Computed values

[r2SCAN+rVV10] Zn2TeO3Br2 (space group No. 56): density ρ = 4.84 g cm⁻³, energy above the convex hull of competing phases = -21 meV per atom, cohesive energy of the solid = 3.43 eV per atom; vs experiment: density = 4.725 g/cm³ (orthorhombic, single crystal, calculated from X-ray cell)
[r²SCAN] GaBeCo4Si2 (space group No. 166): density ρ = 7.52 g cm⁻³, cohesive energy of the solid = 4.72 eV per atom, electronic density of states at the Fermi level N(E_F) = 0.294 per eV per atom
[r²SCAN] FeCa2H6 (space group No. 225): density ρ = 2.77 g cm⁻³, energy above the convex hull of competing phases = -157 meV per atom, cohesive energy of the solid = 3.14 eV per atom
[r²SCAN] PtRuSb4 (space group No. 7), spin polarisation off: density ρ = 9.57 g cm⁻³, cohesive energy of the solid = 4.08 eV per atom
[r²SCAN] La3ONS2 (space group No. 12): density ρ = 5.24 g cm⁻³, energy above the convex hull of competing phases = 4 meV per atom, cohesive energy of the solid = 6.27 eV per atom
[r²SCAN] Th2SiP (space group R-3m): density ρ = 8.16 g cm⁻³, energy above the convex hull of competing phases = 5 meV per atom, cohesive energy of the solid = 6.21 eV per atom, electronic density of states at the Fermi level N(E_F) = 0.43 per eV per atom
[r2SCAN+D4] Hg2SeBr2 (space group I-4m2): density ρ = 6.64 g cm⁻³, energy above the convex hull of competing phases = 79 meV per atom
[r²SCAN] ThLa2O4Te (space group No. 123): density ρ = 7.53 g cm⁻³, cohesive energy of the solid = 7.05 eV per atom
[r2SCAN+D4] H4F5Cl (space group No. 79): density ρ = 1.58 g cm⁻³, energy above the convex hull of competing phases = 82 meV per atom
[r2SCAN+D4] 1T-GeTe2 (space group P-3m1): density ρ = 6.35 g cm⁻³, electronic density of states at the Fermi level N(E_F) = 0.61 per eV per atom
[r²SCAN] AgTlTe2 (space group No. 119): density ρ = 7.15 g cm⁻³, energy above the convex hull of competing phases = 58 meV per atom, cohesive energy of the solid = 2.51 eV per atom, electronic density of states at the Fermi level N(E_F) = 0.08 per eV per atom
[r²SCAN] Ag2PdLi2 (space group No. 166): density ρ = 7.24 g cm⁻³, energy above the convex hull of competing phases = 34 meV per atom
[r2SCAN+rVV10] AuCs2F (space group No. 47): density ρ = 6.04 g cm⁻³, cohesive energy of the solid = 3.15 eV per atom
[r2SCAN+rVV10] In3TlI3Br (space group No. 6): density ρ = 5.90 g cm⁻³, energy above the convex hull of competing phases = 12 meV per atom, cohesive energy of the solid = 2.64 eV per atom
[r²SCAN] IrMg2H6 (space group No. 225): density ρ = 5.63 g cm⁻³, energy above the convex hull of competing phases = 111 meV per atom, cohesive energy of the solid = 3.02 eV per atom, electronic density of states at the Fermi level N(E_F) = 0.27 per eV per atom
[r²SCAN] KZnPO4 (space group P63): density ρ = 3.23 g cm⁻³, energy above the convex hull of competing phases = 8 meV per atom, cohesive energy of the solid = 4.75 eV per atom